Computed values

## indium gallium oxide (amorphous, 3 In per 1 Ga), O atom (bonded to 2 In and 1 Ga; to 3 In and 1 Ga without the defect; 3.07 Å from the defect) at an O vacancy with one H 3.7 Å away (charge -1; as H on metal; the missing O was bonded to 2 In and 1 Ga; the metals nearest to the vacant site are In at 2.0 Å, In at 2.0 Å, In at 3.4 Å, In at 3.4 Å and In at 3.5 Å)
LAK on r2SCAN geometries results
remark: such values missed their lab check; a learned potential made the glass; metals trap two of the electrons, and in HSE06 such forms are almost never as stable as charge +1
C_Q(¹⁷O): 3.67 MHz

## amorphous Ga-Zn oxide (Ga:Zn = 2:1), O atom (bonded to 2 Ga and 1 Zn; 3.48 Å from the defect) at an O vacancy (charge 0; the missing O was bonded to 3 Ga; nearest metals Ga at 1.5 Å, Ga at 1.9 Å, Ga at 2.2 Å, Ga at 3.1 Å and Zn at 3.4 Å)
LAK on r2SCAN geometries results
remark: such values missed their lab check; a learned potential made the glass; includes a lasting rearrangement of the glass; the sign means little, as η is near 1
C_Q(¹⁷O): 3.81 MHz

## gallium zinc oxide (amorphous, 5 Ga per 1 Zn), O atom (bonded to 3 Ga; to 3 Ga and 1 Zn without the defect; 3.09 Å from the defect) at an O vacancy (charge +2; the missing O was bonded to 2 Ga and 1 Zn; nearest metals Zn at 2.2 Å, Ga at 2.4 Å, Ga at 2.9 Å, Zn at 3.3 Å and Ga at 3.3 Å)
r²SCAN results
remark: such values missed their lab check; a learned potential made the glass; includes a lasting rearrangement of the glass
C_Q(¹⁷O): 4.26 MHz
η (EFG): 0.33

## a-InGaZnO (In:Ga:Zn = 3:2:1), O atom (bonded to 3 In and 1 Zn; to 4 In and 1 Zn without the defect; 3.22 Å from the defect) at an O vacancy holding two H (charge 0; as two H on metals; the missing O was bonded to 2 In, 1 Ga and 1 Zn; nearest metals Zn at 1.7 Å, Ga at 2.0 Å, In at 2.8 Å, In at 2.8 Å and In at 3.2 Å)
HSE06 on r2SCAN geometries results
remark: such values missed their lab check; a learned potential made the glass; includes a lasting rearrangement of the glass
C_Q(¹⁷O): -2.33 MHz

## a-InGaZnO (In:Ga:Zn = 2:1:2), O atom (bonded to 1 In, 1 Ga and 1 Zn; 2.82 Å from the defect) at interstitial H (charge +1; as a hydroxyl; nearest metals Zn at 2.4 Å, Zn at 2.4 Å, In at 2.5 Å, In at 2.6 Å and Ga at 2.7 Å)
LAK on r2SCAN geometries results
remark: such values missed their lab check; a learned potential made the glass
C_Q(¹⁷O): 4.40 MHz

## amorphous In-Zn oxide (In:Zn = 1:5), O atom (bonded to 2 In and 2 Zn; to 1 In and 3 Zn without the defect; 2.86 Å from the defect) at an O vacancy (charge 0; the missing O was bonded to 1 In and 3 Zn; nearest metals Zn at 1.3 Å, Zn at 1.5 Å, Zn at 2.1 Å, In at 2.6 Å and In at 3.4 Å)
LAK on r2SCAN geometries results
remark: such values missed their lab check; a learned potential made the glass; includes a lasting rearrangement of the glass
C_Q(¹⁷O): 4.64 MHz

## indium gallium oxide (amorphous, 1 In per 5 Ga), O atom (bonded to 1 In and 2 Ga; 3.60 Å from the defect) at an O vacancy (charge +2; the missing O was bonded to 3 Ga; nearest metals Ga at 1.8 Å, Ga at 2.0 Å, Ga at 2.3 Å, Ga at 2.5 Å and Ga at 3.2 Å)
HSE06 on r2SCAN geometries results
remark: such values missed their lab check; a learned potential made the glass; includes a lasting rearrangement of the glass
C_Q(¹⁷O): 6.56 MHz

## a-InGaZnO (In:Ga:Zn = 2:3:1), O atom (bonded to 2 In and 1 Ga; 3.24 Å from the defect) at an O vacancy (charge 0; the missing O was bonded to 1 In and 2 Ga; nearest metals Ga at 1.6 Å, In at 1.7 Å, Ga at 2.2 Å, Zn at 2.9 Å and In at 3.1 Å)
LAK on r2SCAN geometries results
remark: such values missed their lab check; a learned potential made the glass
C_Q(¹⁷O): 4.65 MHz

## indium zinc oxide (amorphous, 1 In per 3 Zn), O atom (bonded to 1 In and 3 Zn; 3.37 Å from the defect) at interstitial H (charge -1; as a hydroxyl; nearest metals In at 2.6 Å, Zn at 2.7 Å, In at 2.7 Å, Zn at 2.9 Å and Zn at 2.9 Å)
r²SCAN results
remark: such values missed their lab check; a learned potential made the glass; it may ionize in a larger cell; metals trap two of the electrons, and in HSE06 such forms are almost never as stable as charge +1; includes a lasting rearrangement of the glass
C_Q(¹⁷O): 1.62 MHz
η (EFG): 0.25

## a-InGaZnO (In:Ga:Zn = 2:1:1), O atom (bonded to 3 In; 3.59 Å from the defect) at an O vacancy holding two H (charge +2; as one H on metal and a hydroxyl; the missing O was bonded to 1 In, 2 Ga and 1 Zn; nearest metals Ga at 1.7 Å, Zn at 2.0 Å, In at 2.2 Å, Ga at 2.9 Å and In at 3.8 Å)
HSE06 on r2SCAN geometries results
remark: such values missed their lab check; a learned potential made the glass
C_Q(¹⁷O): 5.80 MHz

## a-InGaZnO (In:Ga:Zn = 1:1:4), O atom (bonded to 1 Ga and 3 Zn; to 1 Ga and 2 Zn without the defect; 2.41 Å from the defect) at an O vacancy with one H 3.4 Å away (charge -1; as H on metal; the missing O was bonded to 1 Ga and 2 Zn; the metals nearest to the vacant site are Zn at 1.6 Å, Zn at 1.7 Å, Zn at 2.1 Å, Zn at 2.2 Å and Zn at 3.3 Å)
HSE06 on r2SCAN geometries results
remark: such values missed their lab check; a learned potential made the glass; it may ionize in a larger cell; metals trap two of the electrons, and in HSE06 such forms are almost never as stable as charge +1; includes a lasting rearrangement of the glass
C_Q(¹⁷O): 2.14 MHz

## gallium zinc oxide (amorphous, 1 Ga per 2 Zn), O atom (bonded to 3 Ga; 2.68 Å from the defect) at an O vacancy holding two H (charge 0; as two H on metals; the missing O was bonded to 1 Ga and 3 Zn; nearest metals Zn at 2.0 Å, Ga at 2.2 Å, Zn at 2.3 Å, Zn at 2.3 Å and Ga at 3.3 Å)
LAK on r2SCAN geometries results
remark: such values missed their lab check; a learned potential made the glass
C_Q(¹⁷O): 5.29 MHz

## a-InGaZnO (In:Ga:Zn = 3:1:1), O atom (bonded to 4 In; 3.43 Å from the defect) at interstitial H (charge -1; as a hydroxyl; nearest metals In at 2.6 Å, Zn at 2.8 Å, In at 2.8 Å, In at 2.9 Å and In at 3.0 Å)
r²SCAN results
remark: such values missed their lab check; a learned potential made the glass; it may ionize in a larger cell; metals trap two of the electrons, and in HSE06 such forms are almost never as stable as charge +1; includes a lasting rearrangement of the glass; the sign means little, as η is near 1
C_Q(¹⁷O): 1.97 MHz
η (EFG): 0.94

## a-InGaZnO (In:Ga:Zn = 2:1:3), O atom (bonded to 1 In and 3 Zn; to 1 In, 1 Ga and 2 Zn without the defect; 1.92 Å from the defect) at an O vacancy with two H 3.6 and 3.9 Å away (charge +2; as one H on metal and a hydroxyl; the missing O was bonded to 1 In and 3 Zn; the metals nearest to the vacant site are Zn at 1.7 Å, Zn at 2.2 Å, Zn at 2.2 Å, In at 2.5 Å and Zn at 3.0 Å)
LAK on r2SCAN geometries results
remark: such values missed their lab check; a learned potential made the glass
C_Q(¹⁷O): 1.59 MHz

## indium gallium oxide (amorphous, 2 In per 1 Ga), O atom (bonded to 2 In and 2 Ga at 1.89 to 2.27 Å), sample 3, generated by quenching, no defect introduced
r2SCAN with semicore states results
remark: such values missed their lab check; a learned potential made the glass; the sign means little, as η is near 1
C_Q(¹⁷O): 3.15 MHz

## gallium zinc oxide (amorphous, 1 Ga per 5 Zn), O atom (bonded to 1 Ga and 2 Zn; 2.56 Å from the defect) at an O vacancy holding one H (charge -1; as H on metal; the missing O was bonded to 1 Ga and 3 Zn; nearest metals Ga at 1.7 Å, Zn at 1.8 Å, Zn at 2.3 Å, Zn at 2.6 Å and Zn at 3.1 Å)
LAK on r2SCAN geometries results
remark: such values missed their lab check; a learned potential made the glass; it may ionize in a larger cell; metals trap two of the electrons, and in HSE06 such forms are almost never as stable as charge +1
C_Q(¹⁷O): 4.00 MHz

## amorphous In-Ga-Zn oxide (In:Ga:Zn = 5:1:6), O atom (bonded to 1 In and 3 Zn; 2.61 Å from the defect) at an O vacancy holding two H (charge 0; as two H on metals; the missing O was bonded to 1 In and 2 Zn; nearest metals Zn at 1.9 Å, In at 2.1 Å, Zn at 2.1 Å, Zn at 2.8 Å and Zn at 3.0 Å)
HSE06 on r2SCAN geometries results
remark: such values missed their lab check; a learned potential made the glass; includes a lasting rearrangement of the glass
C_Q(¹⁷O): -1.95 MHz

## indium zinc oxide (amorphous, 1 In per 1 Zn), O atom (bonded to 4 In; 3.17 Å from the defect) at an O vacancy holding one H (charge +1; as H on metal; the missing O was bonded to 3 In and 1 Zn; nearest metals Zn at 1.8 Å, In at 2.2 Å, In at 2.3 Å, In at 2.8 Å and In at 2.9 Å)
HSE06 on r2SCAN geometries results
remark: such values missed their lab check; a learned potential made the glass
C_Q(¹⁷O): -3.61 MHz

## indium gallium oxide (amorphous, 1 In per 1 Ga), O atom (bonded to 2 In and 1 Ga; to 3 In and 1 Ga without the defect; 1.94 Å from the defect) at an O vacancy (charge +2; the missing O was bonded to 2 In and 1 Ga; nearest metals In at 2.1 Å, In at 2.7 Å, Ga at 3.0 Å, Ga at 3.0 Å and Ga at 3.2 Å)
HSE06 on r2SCAN geometries results
remark: such values missed their lab check; a learned potential made the glass; includes a lasting rearrangement of the glass
C_Q(¹⁷O): 5.22 MHz

## a-InGaZnO (In:Ga:Zn = 1:1:2), O atom (bonded to 2 Ga and 1 Zn at 1.86 to 1.99 Å), sample 8, generated by quenching, no defect introduced
r2SCAN with semicore states results
remark: such values missed their lab check; a learned potential made the glass
C_Q(¹⁷O): 5.18 MHz

## indium zinc oxide (amorphous, 2 In per 1 Zn), O atom (bonded to 3 In and 1 Zn at 2.10 to 2.22 Å), sample 3, generated by quenching, no defect introduced
LAK on r2SCAN geometries results
remark: such values missed their lab check; a learned potential made the glass
C_Q(¹⁷O): -2.13 MHz

## gallium zinc oxide (amorphous, 1 Ga per 1 Zn), O atom (bonded to 2 Ga and 1 Zn; 3.10 Å from the defect) at an O vacancy (charge 0; the missing O was bonded to 2 Ga and 1 Zn; nearest metals Ga at 1.7 Å, Zn at 1.9 Å, Ga at 2.9 Å, Ga at 3.0 Å and Ga at 3.6 Å)
r²SCAN results
remark: such values missed their lab check; a learned potential made the glass; includes a lasting rearrangement of the glass
C_Q(¹⁷O): 5.61 MHz
η (EFG): 0.31

## a-InGaZnO (In:Ga:Zn = 1:4:1), O atom (bonded to 1 In, 1 Ga and 2 Zn; 3.53 Å from the defect) at interstitial H (charge -1; as a hydroxyl; nearest metals Ga at 2.4 Å, Zn at 2.4 Å, Ga at 2.5 Å, Ga at 2.5 Å and In at 2.8 Å)
LAK on r2SCAN geometries results
remark: such values missed their lab check; a learned potential made the glass; metals trap two of the electrons, and in HSE06 such forms are almost never as stable as charge +1
C_Q(¹⁷O): 4.06 MHz

## amorphous In-Ga-Zn oxide (In:Ga:Zn = 1:3:6), O atom (bonded to 1 In, 1 Ga and 1 Zn; 2.84 Å from the defect) at an O vacancy with one H 2.9 Å away (charge -1; as H on metal; the missing O was bonded to 1 Ga and 2 Zn; the metals nearest to the vacant site are Ga at 1.5 Å, Zn at 1.7 Å, Zn at 1.8 Å, Zn at 2.7 Å and Ga at 3.3 Å)
r²SCAN results
remark: such values missed their lab check; a learned potential made the glass; metals trap two of the electrons, and in HSE06 such forms are almost never as stable as charge +1
C_Q(¹⁷O): 4.66 MHz
η (EFG): 0.60

## indium zinc oxide (amorphous, 1 In per 2 Zn), O atom (bonded to 2 In and 2 Zn at 1.94 to 2.20 Å), sample 3, generated by quenching, no defect introduced
LAK on r2SCAN geometries results
remark: such values missed their lab check; a learned potential made the glass
C_Q(¹⁷O): -1.51 MHz

## a-InGaZnO (In:Ga:Zn = 10:1:1), O atom (bonded to 4 In; 3.67 Å from the defect) at interstitial H (charge +1; as a hydroxyl; nearest metals In at 2.6 Å, In at 2.6 Å, Zn at 2.7 Å, In at 2.8 Å and In at 3.3 Å)
r²SCAN results
remark: such values missed their lab check; a learned potential made the glass
C_Q(¹⁷O): 1.84 MHz
η (EFG): 0.51

## indium gallium oxide (amorphous, 1 In per 2 Ga), O atom (bonded to 3 Ga; 2.76 Å from the defect) at interstitial H (charge -1; as H on metal; nearest metals Ga at 1.8 Å, In at 2.0 Å, In at 2.1 Å, Ga at 3.0 Å and Ga at 3.6 Å)
LAK on r2SCAN geometries results
remark: such values missed their lab check; a learned potential made the glass; usually not the lowest form at this charge
C_Q(¹⁷O): 5.62 MHz

## amorphous In2O3, O atom (bonded to 3 In; 3.18 Å from the defect) at an O vacancy (charge 0; the missing O was bonded to 4 In; nearest metals In at 1.8 Å, In at 1.9 Å, In at 2.2 Å, In at 2.9 Å and In at 3.5 Å)
r²SCAN results
remark: such values missed their lab check; a learned potential made the glass; it may ionize in a larger cell
C_Q(¹⁷O): 5.44 MHz
η (EFG): 0.15

## amorphous In-Ga-Zn oxide (In:Ga:Zn = 1:2:1), O atom (bonded to 1 In and 2 Ga; 3.92 Å from the defect) at interstitial H (charge +1; as a hydroxyl; nearest metals Ga at 2.4 Å, Ga at 2.5 Å, In at 2.6 Å, Ga at 2.7 Å and In at 3.0 Å)
LAK on r2SCAN geometries results
remark: such values missed their lab check; a learned potential made the glass
C_Q(¹⁷O): 5.61 MHz

## indium zinc oxide (amorphous, 5 In per 1 Zn), O atom (bonded to 2 In and 2 Zn; 2.97 Å from the defect) at an O vacancy holding one H (charge -1; as H on metal; the missing O was bonded to 3 In; nearest metals In at 1.7 Å, In at 2.0 Å, In at 2.3 Å, In at 2.9 Å and Zn at 3.4 Å)
r²SCAN results
remark: such values missed their lab check; a learned potential made the glass; the structure isn't a minimum in HSE06; it may ionize in a larger cell; metals trap two of the electrons, and in HSE06 such forms are almost never as stable as charge +1
C_Q(¹⁷O): 2.33 MHz
η (EFG): 0.67

## amorphous Ga2O3, O atom (bonded to 3 Ga; 2.96 Å from the defect) at interstitial H (charge -1; as H on metal; nearest metals Ga at 1.5 Å, Ga at 2.5 Å, Ga at 2.8 Å, Ga at 3.2 Å and Ga at 3.4 Å)
r²SCAN results
remark: such values missed their lab check; a learned potential made the glass; usually not the lowest form at this charge
C_Q(¹⁷O): 6.40 MHz
η (EFG): 0.30